First-principles data

GeSb2 (Pnma, orthorhombic) | r2SCAN meta-GGA | heat of formation 0.1 eV/atom
KNa2Bi3 (P4/mmm, tetragonal) | r²SCAN+rVV10 | heat of formation -0.4 eV/atom
ScCr2Ga (I4/mmm, tetragonal) | r²SCAN+rVV10 | heat of formation -0.2 eV/atom
Rb2MnBr4 (I4/mmm, tetragonal) | r²SCAN+U+rVV10 | heat of formation -1.7 eV/atom
Li3AlGe (R3m, rhombohedral) | r2SCAN meta-GGA | heat of formation -0.2 eV/atom
Ca2PdSiI (R3m) | r2SCAN meta-GGA | heat of formation -1.1 eV/atom
Cs2Se3 (Cmc2_1, orthorhombic) | r²SCAN+rVV10 | heat of formation -1.0 eV/atom
Sr3PbSe4 (Pm-3m) | r²SCAN+rVV10 | heat of formation -2.0 eV/atom
Al2Ge2O7 (C2/m, monoclinic) | HSE06 hybrid DFT | heat of formation -2.3 eV/atom
NaHf2N3 (Immm) | r2SCAN meta-GGA | heat of formation -1.6 eV/atom
MoTcSb (F-43m, cubic) | r2SCAN meta-GGA | heat of formation 0.0 eV/atom
Sr2ZnSi2O7 (P-42_1m, tetragonal) | r2SCAN meta-GGA | heat of formation -3.0 eV/atom
YbCdPb (P6_3mc, hexagonal) | r2SCAN meta-GGA | heat of formation -0.5 eV/atom
ScTeCl (Pmmn, orthorhombic) | r²SCAN+D4 | heat of formation -1.9 eV/atom
In3Sn4P3S4 (P1) | r2SCAN meta-GGA | heat of formation -0.4 eV/atom
SnB2O3F2 (P31m, trigonal) | r²SCAN+rVV10 | heat of formation -2.6 eV/atom
KNa2BN2 (I4/mmm, tetragonal) | HSE06 hybrid DFT | heat of formation -0.5 eV/atom
CuI (P6_3/mmc, hexagonal) | vdW-DF3-opt2 | heat of formation -0.1 eV/atom; vs experiment: CuI (F-43m): formation enthalpy -67.8 kJ/mol (298.15 K)
Ba3Rh4Pb4 (I-43m, cubic) | r2SCAN meta-GGA | heat of formation -0.5 eV/atom
Pd5HgP (P4/mmm, tetragonal) | DFT (PBEsol) | heat of formation -0.4 eV/atom
GaAl(PO4)2 (C2, monoclinic) | r2SCAN meta-GGA | heat of formation -2.6 eV/atom
Th3Sb4 (I-43d, cubic) | r2SCAN meta-GGA | heat of formation -1.1 eV/atom
CaNiPH (P4/nmm, tetragonal) | r2SCAN meta-GGA | heat of formation -0.8 eV/atom
Ni2InSb (Pmma, orthorhombic) | r2SCAN meta-GGA | heat of formation -0.2 eV/atom
Zn2InAsSe2 (P3m1, trigonal) | r²SCAN+rVV10 | heat of formation -0.6 eV/atom
SrLaOs2N4 (I4/mmm, tetragonal) | r2SCAN meta-GGA | heat of formation -0.7 eV/atom
Bi2InS4Cl (C2/m, monoclinic) | r²SCAN+rVV10 | heat of formation -0.7 eV/atom
InAlSiO4 (P2_1/c, monoclinic) | r²SCANh | heat of formation -2.7 eV/atom
KW2O6 (Fm-3m, cubic) | DFT (PBEsol) | heat of formation -2.2 eV/atom
K2Pb2Se3 (I2_13, cubic) | r2SCAN meta-GGA | heat of formation -0.9 eV/atom
Ba2MgCd2 (Immm, orthorhombic) | r²SCAN+rVV10 | heat of formation -0.3 eV/atom
ThGaGe (P-6m2, hexagonal) | DFT (PBEsol) | heat of formation -0.6 eV/atom